DFT results

1. Y$_3$In$_5$ in #63, r²SCAN geometry, b < a < c setting: PBEsol + Boltzmann transport with a constant relaxation time (remark: the same calculation in r2SCAN missed its lab check on Hall coefficients for a constant mean free path; the mean Hall coefficient's sign depends on the scattering that is assumed) initial slope dρ_H/dB of the ordinary Hall resistivity for B ∥ a at 295 K (negative if electron-like) -1.36 ×10⁻¹⁰ m³/C, normal Hall coefficient at 295 K (low field along b, negative for n-type conduction) -5.72 ×10⁻¹⁰ m³/C, normal Hall coefficient at 295 K in a weak magnetic field parallel to c (negative for n-type conduction) -5.06 ×10⁻¹⁰ m³/C, direction-averaged initial slope dρ_H/dB of the ordinary Hall resistivity at 295 K (negative if electron-like) -4.05 ×10⁻¹⁰ m³/C
2. PtSbS in #198, r²SCAN geometry: r2SCAN + Boltzmann transport with a constant mean free path (remark: this method missed its lab check; the mean Hall coefficient's sign depends on the scattering that is assumed) ordinary R$_H$ (295 K, B → 0) 4.55 ×10⁻¹⁰ m³/C
3. CrB-type ZrAl, r²SCAN meta-GGA geometry, axes labelled b, c, a from longest to shortest: HSE06 + Boltzmann transport with a constant relaxation time (remark: the same calculation in r2SCAN missed its lab check on Hall coefficients for a constant mean free path; so anisotropic that a polycrystal's value can lie far from the mean) initial slope dρ_H/dB of the ordinary Hall resistivity for B ∥ a at 295 K (negative if electron-like) 11.9 ×10⁻¹⁰ m³/C, normal Hall coefficient at 295 K (low field along b, negative for n-type conduction) 0.465 ×10⁻¹⁰ m³/C, normal Hall coefficient at 295 K in a weak magnetic field parallel to c (negative for n-type conduction) 0.765 ×10⁻¹⁰ m³/C, direction-averaged initial slope dρ_H/dB of the ordinary Hall resistivity at 295 K (negative if electron-like) 4.38 ×10⁻¹⁰ m³/C
4. Ti$_2$Pd$_3$ in #63, DFT structure at the r2SCAN level, a axis longest and c shortest: PBEsol + Boltzmann transport with a constant mean free path (remark: the same calculation in r2SCAN missed its lab check; the mean Hall coefficient's sign depends on the scattering that is assumed) initial slope dρ_H/dB of the ordinary Hall resistivity for B ∥ a at 295 K (negative if electron-like) 0.105 ×10⁻¹⁰ m³/C, normal Hall coefficient at 295 K (low field along b, negative for n-type conduction) 0.951 ×10⁻¹⁰ m³/C, normal Hall coefficient at 295 K in a weak magnetic field parallel to c (negative for n-type conduction) 0.590 ×10⁻¹⁰ m³/C, direction-averaged initial slope dρ_H/dB of the ordinary Hall resistivity at 295 K (negative if electron-like) 0.549 ×10⁻¹⁰ m³/C
5. RbAgF3 in I4/mcm, r2SCAN structure: r2SCAN + Boltzmann transport with a constant relaxation time (remark: this method missed its lab check on Hall coefficients for a constant mean free path; the mean Hall coefficient's sign depends on the scattering that is assumed) initial slope dρ_H/dB of the ordinary Hall resistivity for B ∥ a at 295 K (negative if electron-like) 1.84 ×10⁻¹⁰ m³/C, normal Hall coefficient at 295 K in a weak magnetic field parallel to c (negative for n-type conduction) 8.03 ×10⁻¹⁰ m³/C, direction-averaged initial slope dρ_H/dB of the ordinary Hall resistivity at 295 K (negative if electron-like) 3.90 ×10⁻¹⁰ m³/C
6. Pt$_5$AgSi in #123, r²SCAN geometry: LAK + Boltzmann transport with a constant mean free path (remark: the same calculation in r2SCAN missed its lab check; the mean Hall coefficient's sign depends on the scattering that is assumed; may not be converged) initial slope dρ_H/dB of the ordinary Hall resistivity for B ∥ a at 295 K (negative if electron-like) 0.601 ×10⁻¹⁰ m³/C, normal Hall coefficient at 295 K in a weak magnetic field parallel to c (negative for n-type conduction) 0.363 ×10⁻¹⁰ m³/C, direction-averaged initial slope dρ_H/dB of the ordinary Hall resistivity at 295 K (negative if electron-like) 0.522 ×10⁻¹⁰ m³/C
7. anti-CdI2-type disilver monofluoride, r²SCAN geometry: PBEsol + Boltzmann transport with a constant mean free path (remark: the same calculation in r2SCAN missed its lab check; so anisotropic that a polycrystal's value can lie far from the mean) initial slope dρ_H/dB of the ordinary Hall resistivity for B ∥ a at 295 K (negative if electron-like) -1.72 ×10⁻¹⁰ m³/C, normal Hall coefficient at 295 K in a weak magnetic field parallel to c (negative for n-type conduction) -2.70 ×10⁻¹⁰ m³/C, direction-averaged initial slope dρ_H/dB of the ordinary Hall resistivity at 295 K (negative if electron-like) -2.04 ×10⁻¹⁰ m³/C
8. Ba$_5$Sn$_3$ in #140, r²SCAN geometry: LAK + Boltzmann transport with a constant relaxation time (remark: the same calculation in r2SCAN missed its lab check on Hall coefficients for a constant mean free path; its Fermi surface is small, so slight doping could change this greatly; so anisotropic that a polycrystal's value can lie far from the mean) initial slope dρ_H/dB of the ordinary Hall resistivity for B ∥ a at 295 K (negative if electron-like) -101 ×10⁻¹⁰ m³/C, normal Hall coefficient at 295 K in a weak magnetic field parallel to c (negative for n-type conduction) 208 ×10⁻¹⁰ m³/C, direction-averaged initial slope dρ_H/dB of the ordinary Hall resistivity at 295 K (negative if electron-like) 2.03 ×10⁻¹⁰ m³/C
9. ZrIrSi in Pnma, r2SCAN structure, axes b < a < c: r2SCAN with spin–orbit coupling + Boltzmann transport with a constant relaxation time (remark: the same calculation in r2SCAN missed its lab check on Hall coefficients for a constant mean free path; the mean Hall coefficient's sign depends on the scattering that is assumed) initial slope dρ_H/dB of the ordinary Hall resistivity for B ∥ a at 295 K (negative if electron-like) -0.006 ×10⁻¹⁰ m³/C, normal Hall coefficient at 295 K (low field along b, negative for n-type conduction) 0.724 ×10⁻¹⁰ m³/C, normal Hall coefficient at 295 K in a weak magnetic field parallel to c (negative for n-type conduction) -2.44 ×10⁻¹⁰ m³/C, direction-averaged initial slope dρ_H/dB of the ordinary Hall resistivity at 295 K (negative if electron-like) -0.574 ×10⁻¹⁰ m³/C
10. CaZn2 in Imma, r2SCAN structure, axes a < b < c: LAK + Boltzmann transport with a constant mean free path (remark: the same calculation in r2SCAN missed its lab check; the mean Hall coefficient's sign depends on the scattering that is assumed) initial slope dρ_H/dB of the ordinary Hall resistivity for B ∥ a at 295 K (negative if electron-like) -1.77 ×10⁻¹⁰ m³/C, normal Hall coefficient at 295 K (low field along b, negative for n-type conduction) -1.35 ×10⁻¹⁰ m³/C, normal Hall coefficient at 295 K in a weak magnetic field parallel to c (negative for n-type conduction) 2.17 ×10⁻¹⁰ m³/C, direction-averaged initial slope dρ_H/dB of the ordinary Hall resistivity at 295 K (negative if electron-like) -0.316 ×10⁻¹⁰ m³/C
11. BaPtIn$_2$ in #63, r²SCAN meta-GGA geometry, axes labelled b, c, a from longest to shortest: r2SCAN + Boltzmann transport with a constant relaxation time (remark: this method missed its lab check on Hall coefficients for a constant mean free path; the mean Hall coefficient's sign depends on the scattering that is assumed) initial slope dρ_H/dB of the ordinary Hall resistivity for B ∥ a at 295 K (negative if electron-like) -2.09 ×10⁻¹⁰ m³/C, normal Hall coefficient at 295 K (low field along b, negative for n-type conduction) 5.37 ×10⁻¹⁰ m³/C, normal Hall coefficient at 295 K in a weak magnetic field parallel to c (negative for n-type conduction) 1.24 ×10⁻¹⁰ m³/C, direction-averaged initial slope dρ_H/dB of the ordinary Hall resistivity at 295 K (negative if electron-like) 1.51 ×10⁻¹⁰ m³/C
12. WCoP in #62, r²SCAN geometry, b < a < c setting: r2SCAN with spin–orbit coupling + Boltzmann transport with a constant mean free path (remark: the same calculation in r2SCAN missed its lab check; the mean Hall coefficient's sign depends on the scattering that is assumed; so anisotropic that a polycrystal's value can lie far from the mean) initial slope dρ_H/dB of the ordinary Hall resistivity for B ∥ a at 295 K (negative if electron-like) 2.53 ×10⁻¹⁰ m³/C, normal Hall coefficient at 295 K (low field along b, negative for n-type conduction) -4.37 ×10⁻¹⁰ m³/C, normal Hall coefficient at 295 K in a weak magnetic field parallel to c (negative for n-type conduction) -1.52 ×10⁻¹⁰ m³/C, direction-averaged initial slope dρ_H/dB of the ordinary Hall resistivity at 295 K (negative if electron-like) -1.12 ×10⁻¹⁰ m³/C
13. CaPdIn2 in Cmcm, r2SCAN structure, axes a < c < b: r2SCAN with spin–orbit coupling + Boltzmann transport with a constant relaxation time (remark: the same calculation in r2SCAN missed its lab check on Hall coefficients for a constant mean free path; a component's sign depends on the scattering that is assumed) initial slope dρ_H/dB of the ordinary Hall resistivity for B ∥ a at 295 K (negative if electron-like) -0.404 ×10⁻¹⁰ m³/C, normal Hall coefficient at 295 K (low field along b, negative for n-type conduction) 3.16 ×10⁻¹⁰ m³/C, normal Hall coefficient at 295 K in a weak magnetic field parallel to c (negative for n-type conduction) 1.23 ×10⁻¹⁰ m³/C, direction-averaged initial slope dρ_H/dB of the ordinary Hall resistivity at 295 K (negative if electron-like) 1.33 ×10⁻¹⁰ m³/C
14. AlTi$_4$N$_3$ in #194, r²SCAN geometry: r2SCAN + Boltzmann transport with a constant mean free path (remark: this method missed its lab check; a component's sign depends on the scattering that is assumed; the bands' parts of the mean Hall coefficient nearly cancel, so unequal scattering could change even its sign) initial slope dρ_H/dB of the ordinary Hall resistivity for B ∥ a at 295 K (negative if electron-like) 4.87 ×10⁻¹⁰ m³/C, normal Hall coefficient at 295 K in a weak magnetic field parallel to c (negative for n-type conduction) -20.6 ×10⁻¹⁰ m³/C, direction-averaged initial slope dρ_H/dB of the ordinary Hall resistivity at 295 K (negative if electron-like) -3.63 ×10⁻¹⁰ m³/C
15. YAg$_2$ in #139: PBEsol + Boltzmann transport with electron-phonon scattering (remark: the same calculation in r2SCAN missed its lab check on Hall coefficients for a constant mean free path) initial slope dρ_H/dB of the ordinary Hall resistivity for B ∥ a at 295 K (negative if electron-like) -2.79 ×10⁻¹⁰ m³/C, normal Hall coefficient at 295 K in a weak magnetic field parallel to c (negative for n-type conduction) 1.70 ×10⁻¹⁰ m³/C, direction-averaged initial slope dρ_H/dB of the ordinary Hall resistivity at 295 K (negative if electron-like) -1.29 ×10⁻¹⁰ m³/C, phonon-limited Hall mobility at 295 K from direction-averaged transport coefficients 12 cm2/V·s
16. ZrIrSn in #190, r²SCAN geometry: HSE06 + Boltzmann transport with a constant relaxation time (remark: the same calculation in r2SCAN missed its lab check on Hall coefficients for a constant mean free path; so anisotropic that a polycrystal's value can lie far from the mean) initial slope dρ_H/dB of the ordinary Hall resistivity for B ∥ a at 295 K (negative if electron-like) -1.75 ×10⁻¹⁰ m³/C, normal Hall coefficient at 295 K in a weak magnetic field parallel to c (negative for n-type conduction) -11.6 ×10⁻¹⁰ m³/C, direction-averaged initial slope dρ_H/dB of the ordinary Hall resistivity at 295 K (negative if electron-like) -5.02 ×10⁻¹⁰ m³/C
17. Nb$_5$Sb$_4$ in #87, r²SCAN geometry: PBEsol + Boltzmann transport with a constant mean free path (remark: the same calculation in r2SCAN missed its lab check) initial slope dρ_H/dB of the ordinary Hall resistivity for B ∥ a at 295 K (negative if electron-like) -1.40 ×10⁻¹⁰ m³/C, normal Hall coefficient at 295 K in a weak magnetic field parallel to c (negative for n-type conduction) -11.2 ×10⁻¹⁰ m³/C, direction-averaged initial slope dρ_H/dB of the ordinary Hall resistivity at 295 K (negative if electron-like) -4.67 ×10⁻¹⁰ m³/C
18. La3Ni4Ga2 in C2/m, r2SCAN structure, axes b < c < a: r2SCAN with spin–orbit coupling + Boltzmann transport with a constant mean free path (remark: the same calculation in r2SCAN missed its lab check) direction-averaged initial slope dρ_H/dB of the ordinary Hall resistivity at 295 K (negative if electron-like) 1.53 ×10⁻¹⁰ m³/C
19. YZn5 in P6/mmm, r2SCAN structure: r2SCAN + Boltzmann transport with a constant relaxation time (remark: this method missed its lab check on Hall coefficients for a constant mean free path) initial slope dρ_H/dB of the ordinary Hall resistivity for B ∥ a at 295 K (negative if electron-like) 2.21 ×10⁻¹⁰ m³/C, normal Hall coefficient at 295 K in a weak magnetic field parallel to c (negative for n-type conduction) 3.52 ×10⁻¹⁰ m³/C, direction-averaged initial slope dρ_H/dB of the ordinary Hall resistivity at 295 K (negative if electron-like) 2.65 ×10⁻¹⁰ m³/C
20. cubic perovskite ScRh$_3$B, r²SCAN geometry: r2SCAN + Boltzmann transport with a constant mean free path (remark: this method missed its lab check) ordinary R$_H$ (295 K, B → 0) 1.22 ×10⁻¹⁰ m³/C
21. inverse perovskite Ba$_3$PbO in #221, r²SCAN geometry: r2SCAN + Boltzmann transport with a constant mean free path (remark: this method missed its lab check; without dispersion, so weakly bound layers or chains may lie too far apart; its Fermi surface is small, so slight doping could change this greatly; it has a gap, or nearly one, in some functional, so may be no metal; the mean Hall coefficient's sign depends on the scattering that is assumed; may not be converged; the bands' parts of the mean Hall coefficient nearly cancel, so unequal scattering could change even its sign) ordinary R$_H$ (295 K, B → 0) -480 ×10⁻¹⁰ m³/C
22. Ca2Pt2Cd in Immm, r2SCAN structure, axes a < b < c: r2SCAN with spin–orbit coupling + Boltzmann transport with a constant relaxation time (remark: the same calculation in r2SCAN missed its lab check on Hall coefficients for a constant mean free path) initial slope dρ_H/dB of the ordinary Hall resistivity for B ∥ a at 295 K (negative if electron-like) -1.50 ×10⁻¹⁰ m³/C, normal Hall coefficient at 295 K (low field along b, negative for n-type conduction) -1.70 ×10⁻¹⁰ m³/C, normal Hall coefficient at 295 K in a weak magnetic field parallel to c (negative for n-type conduction) -2.05 ×10⁻¹⁰ m³/C, direction-averaged initial slope dρ_H/dB of the ordinary Hall resistivity at 295 K (negative if electron-like) -1.75 ×10⁻¹⁰ m³/C
23. Ti$_3$Ni$_4$ in #148, r²SCAN geometry: LAK + Boltzmann transport with a constant relaxation time (remark: the same calculation in r2SCAN missed its lab check on Hall coefficients for a constant mean free path) initial slope dρ_H/dB of the ordinary Hall resistivity for B ∥ a at 295 K (negative if electron-like) 1.80 ×10⁻¹⁰ m³/C, normal Hall coefficient at 295 K in a weak magnetic field parallel to c (negative for n-type conduction) -0.217 ×10⁻¹⁰ m³/C, direction-averaged initial slope dρ_H/dB of the ordinary Hall resistivity at 295 K (negative if electron-like) 1.13 ×10⁻¹⁰ m³/C
24. Rh$_2$Sb in #62, r²SCAN geometry, b < a < c setting: r2SCAN with spin–orbit coupling + Boltzmann transport with a constant relaxation time (remark: the same calculation in r2SCAN missed its lab check on Hall coefficients for a constant mean free path) initial slope dρ_H/dB of the ordinary Hall resistivity for B ∥ a at 295 K (negative if electron-like) 0.252 ×10⁻¹⁰ m³/C, normal Hall coefficient at 295 K (low field along b, negative for n-type conduction) 8.40 ×10⁻¹⁰ m³/C, normal Hall coefficient at 295 K in a weak magnetic field parallel to c (negative for n-type conduction) 4.13 ×10⁻¹⁰ m³/C, direction-averaged initial slope dρ_H/dB of the ordinary Hall resistivity at 295 K (negative if electron-like) 4.26 ×10⁻¹⁰ m³/C